crystal & system & method & remark & intrinsic coercive field from the path's steepest slope (forward) [MV/cm] & intrinsic coercive field from the path's steepest slope (backward) [MV/cm] \\
\hline
wurtzite-type AlN with zinc substituted on 8.33% and titanium on 8.33% of the cation sites & Al$_{40}$Zn$_4$Ti$_4$N$_{48}$ SQS (one configuration), (0001) film strained biaxially by +1%, homogeneous +P to -P or reverse switching through the layered hexagonal structure & r²SCAN & the same calculation in r2SCAN+rVV10 missed its lab check; real films switch at far lower fields & 28.0 & 27.2 \\
ZrO$_2$:(Ca,Nb) in the polar Pca2₁ phase, on 3.12% and 6.25% of cation sites respectively & stress-free, one Zr$_{29}$Nb$_2$CaO$_{64}$ SQS, homogeneous ferroelectric reversal, oxygen shifting across the cation planes via the Pbcm phase & GGA-PBEsol & the same calculation in r2SCAN+rVV10 missed its lab check; real films switch at far lower fields & 14.7 & 15.1 \\
w-ZnO:Ca with Ca at 25% of cation sites & Zn$_{36}$Ca$_{12}$O$_{48}$ SQS (one configuration), (0001) film strained biaxially by +1%, homogeneous +P to -P or reverse switching through the layered hexagonal structure & DFT-LDA & the same calculation in r2SCAN+rVV10 missed its lab check; real films switch at far lower fields & 18.0 & 17.4 \\
wurtzite-type AlN with magnesium substituted on 16.7% and zirconium on 16.7% of the cation sites & Al$_{32}$Mg$_8$Zr$_8$N$_{48}$ SQS (one configuration), (0001) film strained biaxially by 0%, homogeneous +P to -P or reverse switching through the layered hexagonal structure & GGA-PBEsol & the same calculation in r2SCAN+rVV10 missed its lab check; real films switch at far lower fields & 21.1 & 20.5 \\
wurtzite AlN with Zn on 16.7% of the cation sites and Hf on 16.7% of the cation sites & (0001) film at +3% biaxial strain, one quasi-random Al32Zn8Hf8N48 cell, uniform polarization reversal through the layered hexagonal structure & r²SCAN & the same calculation in r2SCAN+rVV10 missed its lab check; real films switch at far lower fields & 16.9 & 16.3 \\
polar orthorhombic (Pca21) HfO$_2$ with Gd on 6.25% of the cation sites and compensating vacancies on 1.56% of the O sites & uniform cation-plane-crossing switching path through Pbcm (oxygen crosses), (111) film, ε$_{biax}$ = -3%, one quasirandom Hf$_{30}$Gd$_2$O$_{63}$ cell & GGA-PBEsol & the same calculation in r2SCAN+rVV10 missed its lab check; real films switch at far lower fields & 15.1 & 15.6 \\
wurtzite-type GaN with zinc substituted on 8.33% and hafnium on 8.33% of the cation sites & Ga$_{40}$Zn$_4$Hf$_4$N$_{48}$ SQS (one configuration), (0001) film strained biaxially by +2%, homogeneous +P to -P or reverse switching through the layered hexagonal structure & DFT-LDA & the same calculation in r2SCAN+rVV10 missed its lab check; real films switch at far lower fields & 30.0 & 30.1 \\
w-AlN with 4.17% As on the anion sublattice & Al$_{48}$N$_{46}$As$_2$ cell relaxed to zero stress, spatially uniform P reversal passing through the layered hexagonal configuration & r²SCAN+rVV10 & this method missed its lab check; real films switch at far lower fields & 44.9 & 44.9 \\
wurtzite AlN with O on 6.25% of the anion sites and compensating vacancies on 2.08% of the cation sites & (0001) film at +2% biaxial strain, Al47N45O3 cell, uniform polarization reversal through the layered hexagonal structure & r²SCAN & the same calculation in r2SCAN+rVV10 missed its lab check; real films switch at far lower fields & 29.4 & 29.4 \\
ZrO$_2$:(Ba,Ta) in the polar Pca2₁ phase, on 3.12% and 6.25% of cation sites respectively & stress-free, one Zr$_{29}$Ta$_2$BaO$_{64}$ SQS, homogeneous ferroelectric reversal, oxygen shifting across the cation planes via the Pbcm phase & r²SCAN+rVV10 & this method missed its lab check; real films switch at far lower fields & 13.9 & 14.4 \\
polar orthorhombic (Pca21) HfO2 with Er on 6.25% of the cation sites and compensating vacancies on 1.56% of the O sites & (001) film at 0% biaxial strain, one quasi-random Hf30Er2O63 cell, uniform polarization reversal with the polar and spacer layers swapping roles & r²SCAN+rVV10 & this method missed its lab check; real films switch at far lower fields & 14.5 & 10.9 \\
cation-deficient wurtzite ZnO with 4.17% of cation sites vacant to compensate In on 8.33% of cation sites & no applied stress, one quasirandom Zn$_{42}$In$_4$O$_{48}$ supercell, single-domain homogeneous reversal by way of the h-BN-type structure & r²SCAN & the same calculation in r2SCAN+rVV10 missed its lab check; real films switch at far lower fields & 12.9 & 13.1 \\
polar orthorhombic (Pca21) HfO2 with Ti on 6.25% of the cation sites & (001) film at 0% biaxial strain, one quasi-random Hf30Ti2O64 cell, uniform polarization reversal with oxygen crossing the cation planes, through Pbcm & GGA-PBEsol & the same calculation in r2SCAN+rVV10 missed its lab check; real films switch at far lower fields & 17.4 & 17.4 \\
polar orthorhombic (Pca21) HfO2 with Lu on 6.25% of the cation sites and compensating vacancies on 1.56% of the O sites & (111) film at -2% biaxial strain, one quasi-random Hf30Lu2O63 cell, uniform polarization reversal with the polar and spacer layers swapping roles & r²SCAN & the same calculation in r2SCAN+rVV10 missed its lab check; real films switch at far lower fields & 12.5 & 11.1 \\
polar orthorhombic (Pca21) HfO$_2$ with Al on 12.5% of the cation sites and compensating vacancies on 3.12% of the O sites & film orientation (001), biaxial strain 0%, one Hf$_{28}$Al$_4$O$_{62}$ SQS, switching path: uniform, polar ↔ spacer layer swap & r²SCAN+rVV10 & this method missed its lab check; a more distorted form of the stress-free polar phase is lower; real films switch at far lower fields & 6.0 & 6.4 \\
wurtzite-type AlN with calcium substituted on 8.33% and zirconium on 8.33% of the cation sites & Al$_{40}$Ca$_4$Zr$_4$N$_{48}$ SQS (one configuration), (0001) film strained biaxially by 0%, homogeneous +P to -P or reverse switching through the layered hexagonal structure & r²SCAN+rVV10 & this method missed its lab check; real films switch at far lower fields & 31.0 & 29.9 \\